the aqueous equilibrium [MoOF4(H2O)] + HF ⇌ [MoOF4(HF)] + H2O was studied in PBE0-D3(BJ)/SMD//B3LYP-D4 with no outer waters (remark: not checked against measurements, and ωB97M-V/SMD's mean absolute error on binding constants is 8.1 log units), where its log10 equilibrium constant (25 °C) equals -6.5. Se replacing Pt at the coherent twin interface with (111) twin plane in Pt (Fm-3m, no. 225) was studied in DFT-r2SCAN (remark: not checked against measurements; a lower structure may be missing), where its E_seg at the site nearest the fault plane, negative for binding equals -0.129 eV. Within PBE0-D3(BJ), gaseous AlCl2(NH2) is found to have an electric dipole moment of 2.25 D, a HOMO energy level of -8.08 eV, a calculated HOMO–LUMO gap of 7.06 eV, a zero-point energy (ZPE) of 76.6 kJ mol⁻¹, an absolute entropy at 298 K (standard state) of 323 J/(mol K) and a harmonic wavenumber of the most intense infrared absorption of 711 cm⁻¹. Within r²SCAN on r²SCAN+rVV10 geometries, an O atom (in a molecule with no bond to the surface; bonded to C and Si) of intact adsorbed SiPh(OMe)3 on amorphous SiO2 with 4.1 OH per nm² (coverage 0.69 per nm²) (remark: one small patch, and a learned potential made the glass; the surface is metastable, as it has a lower form) is found to have a Bader effective charge of oxygen in the ground state of -1.39 e, an O Bader charge (core-hole state, incl. hole charge) of -0.78 e and an adsorbate Bader electron gain in the core-hole state (overstates charge transfer) of 0.05. Within rev-vdW-DF2, surface-bound TaI3 on aluminum-terminated Al3Ta(110) is found to have a ΔZPE of adsorption of 0.02 eV, an adsorbate net charge from Bader charge analysis of -1.19 e, a work-function difference between the surface with and without the adsorbate, one adsorbate per 1.4 nm² of 0.55 eV and a wavenumber of the stiffest harmonic adsorbate mode of 162 cm⁻¹. Within LC-ωPBE-D3(BJ)/SMD//B3LYP-D4, the aqueous cleavage of the Si-O bond of Si(OPO(OH)2)(OSiH3)2-OSiH3 (a cluster model of SiO2) by acid hydrolysis with H3O⁺ (associative attack at 1 molar etchant, with 3 more water molecules included explicitly) (remark: this method missed its lab check; probably too high, as the hydronium must stay beside the bond) is found to have a product-complex free energy at 25 °C, referenced to the free reactants of 27.8 kJ mol⁻¹. CF4* → CF3* + F* on Ru(0001) was studied in harmonic transition-state theory on rev-vdW-DF2 (remark: this method missed its lab check on barriers), where its decadic logarithm of the forward rate coefficient in s⁻¹ at 200 °C equals -2.9, its decadic logarithm of the forward rate coefficient in s⁻¹ at 300 °C equals 0.0, its decadic logarithm of the forward rate coefficient in s⁻¹ at 400 °C equals 2.0, its log₁₀(k_−1/s⁻¹), reverse step, per site with θ = 1 for each reacting adsorbate, T = 300 °C equals -5.9 and its common logarithm of the reaction probability per molecule striking the surface from the gas at 300 °C equals -13.6. gaseous RuOI (name: iodooxoruthenium) was studied in r²SCAN-D4//ωB97X-D3(BJ) (remark: not checked against measurements; a ground state's spin is unsure), where its first adiabatic ionization energy equals 8.90 eV and its AEA equals 2.44 eV. Within DFT-HSE06, Ru on Hf's site in monoclinic HfO2 (P21/c) (charge -1, spin 1/2, about C1 symmetry) is found to have a total spin population on the Hf atoms of 0.01 electrons, a total spin population on the O atoms of 0.13 electrons and a total spin population on the Ru atoms of 0.86 electrons. bond scission in a free AlCl2(AsH3) molecule to form AlCl2 and AsH3 was studied in PBE0-D3(BJ)//ωB97X-D3(BJ) (remark: not checked against measurements), where its BDE at 0 K equals 0.49 eV. Within ωB97X-D3(BJ), gaseous Sn(NMe2)2⁻ (doublet, anion of: bis(dimethylamido)tin) is found to have an E_ZPE of 4.379 eV. Within transition-state theory on rev-vdW-DF2//r²SCAN+rVV10 (no better than guessing on published processes), the initial uptake of MoCl5 after the inhibitor 3-hexyne (100 Pa; a layer with a one-molecule gap in each cell wherever it stays) on bare Mo(110) versus amorphous SiO2 with 4.1 OH per nm² (precursor at 10 Pa) (remark: this method missed its lab check on sticking probabilities; first steps on ideal surfaces, not a film's selectivity; one patch of a glass that a learned potential made; the slab has a lower form; this approach missed its lab check on selectivity; uptake on Mo(110) may be too high; uptake on SiO2 may be too low) is found to have a log10 uptake rate on Mo(110) minus log10 uptake rate on SiO2 at 250 °C of 2.0, a log10 uptake rate on Mo(110) minus log10 uptake rate on SiO2 at 400 °C of 2.5 and a log10 uptake rate on Mo(110) minus log10 uptake rate on SiO2 at 550 °C of 2.8. the transition state of the gas-phase oxidative addition WCp2 + H2 → WH2Cp2 (singlet reaction channel) was studied in ωB97X-D3(BJ) (remark: spin-contaminated), where its magnitude of the imaginary vibrational frequency equals 412 cm⁻¹, its net charge of the first reactant fragment from Hirshfeld population analysis equals -0.02 e and its magnitude of the net spin population on the first reactant's atoms equals 0.01. Within HSE06 ΔSCF, the mean line of the regular Hf atoms inside the amorphous HfO2 in a stack of all-amorphous HfO2-on-InGa3Zn2O8 stack (remark: one small model of the interface) is found to have a Hf 4f binding energy measured from the amorphous InGa3Zn2O8 valence-band maximum minus that of gaseous HfF4 measured from the vacuum level of -11.73 eV. The reaction Si2H6 → SiH2(SiH3)* + H* (opening one of the surface's Si-Ge bonds) on Si0.5Ge0.5(100)-(2×1), with one H on each dimer atom (1.22 nm² cell) was studied in ωB97M-V//r²SCAN+rVV10 (remark: not checked against measurements; one random arrangement of the alloy), where its ΔE_rxn (separated reactants → adsorbed products) equals -0.48 eV. Within transition-state theory on HSE06-D3(BJ)//r²SCAN+rVV10, the reaction WCl4* + H2 → WHCl3* + HCl on surface product of WCl5 + N-H* → N-WCl4* + HCl on a-Si3N4 with 4.3 NH2 and 4.3 NH sites per square nanometer (at a gas pressure of 10 Pa, in a 1.16 nm² simulation cell) (remark: not checked against measurements; its edge-sharing tetrahedra may be unusually reactive; one patch of a glass that a learned potential made; the slab has a lower form) is found to have a log10 of the site-normalised net rate (s⁻¹) at 150 °C, parallel reactions not considered of -11.9, a log10 of the site-normalised net rate (s⁻¹) at 250 °C, parallel reactions not considered of -9.2, a log10 of the site-normalised net rate (s⁻¹) at 350 °C, parallel reactions not considered of -7.3 and a log10 of the site-normalised net rate (s⁻¹) at 450 °C, parallel reactions not considered of -6.0. Mg and Si co-doped wurtzite AlN (16.7% and 16.7% of cation sites, respectively) (unstressed, disorder represented by a single Al32Mg8Si8N48 quasirandom cell) was studied in DFT-HSE06 (remark: the same calculation in r2SCAN+rVV10 missed its lab check), where its electronic dielectric constant in the basal plane equals 4.16 and its electronic dielectric constant along [0001] equals 4.33. Within r²SCAN+rVV10, Ca and Sn co-doped wurtzite AlN (4.17% and 4.17% of cation sites, respectively) (unstressed, disorder represented by a single Al44Ca2Sn2N48 quasirandom cell) is found to have an open-circuit longitudinal sound velocity along the c axis of 10.36 km s⁻¹. Within DD-r²SCAN, substitutional O in diamond-cubic Ge (Fd-3m, no. 227) (spin-polarized, total moment 0 μB at charge state 0 and 1 μB at charge state -1) (remark: it has rearranged away from the named sites) is found to have an ε(0/-1) − Ev of 0.25 eV and an Ec − ε(0/-1) of 0.46 eV. As measured, Ge (Fd-3m) has a defect level above the valence band of 0.3 eV (for O, acceptor (0/-), substitutional). Within r²SCAN-D4/SMD//B3LYP-D4, the aqueous cleavage of the Ga-N bond of GaCl2(H2O)-NH2 (a cluster model of GaN) by HF (3 further explicit waters, etchant at 1 mol/L, a path on which the metal first binds the new group) (remark: this method missed its lab check; the change with temperature is unreliable; the metal has fewer neighbors than in many solids, so may react far more easily than its film; the metal may hold too few waters; ωB97M-V's barriers on metals are below measured ones) is found to have a log10 of the Eyring rate constant per bond (s⁻¹) at 80 °C and 1 M etchant of 5.3. Within HSE06 on r²SCAN geometries, an H atom (of a hydroxyl; nearest O at 0.972 and 2.40 Å; its O has Ga at 1.85 Å (which has 4 O), Zn at 2.18 Å (5 O)) at interstitial H (charge +1; as a hydroxyl; nearest metals Ga at 2.4 Å, Zn at 2.5 Å, Ga at 3.1 Å, In at 3.2 Å and Zn at 3.7 Å) in amorphous indium gallium zinc oxide with an atomic ratio of In:Ga:Zn = 3:2:1 (remark: such values missed their lab check, which had only other elements; a learned potential made the glass) is found to have a C_Q(²H) of 0.284 MHz and a quadrupolar asymmetry of 0.06. Within rev-vdW-DF2, acac adlayer on mixed Al/Co-terminated CoAl(110) (1.6 nm² cell, acac: acetylacetonate) (remark: not checked against measurements; the surface itself rearranges) is found to have an adlayer formation energy per adsorbate at 3.8 nm⁻², from CH4(g), H2O(g) and H2(g) of 4.30 eV. Within harmonic transition-state theory on r²SCAN+rVV10//rev-vdW-DF2, the CH3CH* + O* → CH2CH* + OH* step on the (110) surface of Mo (remark: the same calculation in rev-vdW-DF2 missed its lab check on barriers) is found to have a log10(kf/s⁻¹) at 200 °C, per site at unit coverages of -0.7, a log10(kf/s⁻¹) at 300 °C, per site at unit coverages of 1.7, a log10(kf/s⁻¹) at 400 °C, per site at unit coverages of 3.3 and a log₁₀(k_−1/s⁻¹), reverse step, per site with θ = 1 for each reacting adsorbate, T = 300 °C of 5.1. Within HSE06-D3(BJ)//r²SCAN+rVV10, the etch step *Zr + *OH + HI(g) → *Zr-I + H2O(g) (HI turning OH into H2O) on hydroxylated monoclinic ZrO2(-111), with 4.5 bridging OH per nm² (1.33 nm² cell) (remark: not checked against measurements) is found to have an adsorption energy of the reactant in the initial state, negative when bound of -0.61 eV, a ΔE (separated reactants → separated products) of -1.08 eV, a reaction energy from the separated reactants to the adsorbed products, before desorption of -1.91 eV and a ΔE_des of the gaseous product of 0.83 eV. Within DD-PBE0 on HSE06 geometries, the O self-interstitial in hexagonal La2O3 (P-3m1, no. 164) (charge -1, spin 1/2, about C2h symmetry, nucleus: La with 8 O at 2.39 to 2.83 Å, 2.69 Å from the atom with the most spin, mean of 2 alike) (remark: this charge is never the stable one) is found to have a net unpaired spin inside the atomic Voronoi polyhedron of -0.003 electrons. Zn on Si's site in MoSi2 (I4/mmm) was studied in DFT-PBEsol (remark: not checked against measurements), where its formation energy above that of the most favorable Zn site, at the Mo-rich extreme where the formation energy of a native defect falls to zero equals 0.00 eV, its formation energy above that of the most favorable Zn site, at the Si-rich extreme where the formation energy of a native defect falls to zero equals 2.04 eV and its formation energy above that of the most favorable Zn site, for chemical potentials at the middle of their allowed range equals 0.00 eV. Within dielectric-dependent r²SCAN hybrid on r²SCAN geometries, beryllium on the indium sublattice at the P-core 90° Shockley partial dislocation in InP (F-43m, no. 216) (Burgers vector 1/6⟨112⟩, line along ⟨110⟩, glide plane (111), core structure: glide set, with the double-period reconstruction, one defect per 16.7 Å of line) (remark: the same calculation in r2SCAN missed its lab check in Si; includes the potential of a charged line, which depends on the cell) is found to have an Eb to the dislocation (q = -1, Eb > 0 attractive) of 0.52 eV. A surface W atom (bonded to 10 W, and to Cl of the adsorbate; level with the adsorbate-free surface's top heavy atom; one of 6 alike) beside intact adsorbed MoCl5 on bare W(110) (coverage 0.88 per nm²) was studied in r²SCAN ΔSCF on r²SCAN+rVV10 geometries (remark: its lab check passed, but had no case like this; may be in another magnetic state; at best metastable, as a reacted form is lower), where its binding energy of the W 4f7/2 photoemission line (zero at the Fermi level, calibrated using one measured line) equals 31.18 eV, its ΔEB(W 4f7/2) relative to the substrate line equals -0.21 eV, its W 4f7/2 initial-state shift vs. the substrate line equals 0.03 eV and its final-state term of ΔEB(W 4f7/2) relative to the substrate peak equals -0.24 eV. The reaction Ni* + HfCl4(g) → [1 Hf in Ni's place, with 2 Cl adsorbed]* + NiCl2(g) at a top Ni atom (originally bonded to 5 O) on clean NiO(100) surface (A = 1.38 nm² per surface cell) was studied in HSE06-D3(BJ)//r²SCAN+rVV10 (remark: not checked against measurements), where its reaction energy of the conversion equals -1.73 eV. Within ωB97M-V with measured sublimation enthalpies and rev-vdW-DF2's formation energy of the solid, the reaction 6 AlH3(N(CH3)3)(g) + Ru(CO)4(g) → RuAl6(s) + 6 N(CH3)3(g) + 4 CO(g) + 9 H2(g) (remark: this method missed its lab check) is found to have a change in enthalpy on reaction, ΔH, at 298 K of -1.03 eV. A Zn atom (bonded to 5 O; 3.59 Å from the defect) at interstitial H (charge -1; as a hydroxyl; nearest metals In at 2.5 Å, Ga at 2.5 Å, Ga at 2.6 Å, Zn at 2.6 Å and In at 3.1 Å) in low-density amorphous structure of InGaZnO4 at 5.53 grams per cubic centimetre was studied in LAK on r²SCAN geometries (remark: such values missed their lab check; a learned potential made the glass; metals trap two of the electrons, and in HSE06 such forms are almost never as stable as charge +1; includes a lasting rearrangement of the glass), where its electric quadrupole interaction constant C_Q(⁶⁷Zn) equals -24.5 MHz. A defect pair of substitutional C and the N interstitial in c-Si (charge -1, atom: Si with 1 N at 1.63 Å, 1 C at 1.96 Å and 2 Si at 2.41 Å, 1.6 Å from the defect) was studied in r²SCAN ΔSCF (remark: such values missed their lab check; one k-point can split like atoms by about 0.3 eV; the frozen core may make Si's shifts 10 to 20% too large), where its Si 2p core-level binding energy shift from the defect-free crystal equals -0.01 eV, its initial-state contribution to the Si 2p core-level shift relative to the perfect crystal equals -0.31 eV and its core-hole screening component of the silicon 2p XPS chemical shift vs. the defect-free crystal equals 0.30 eV.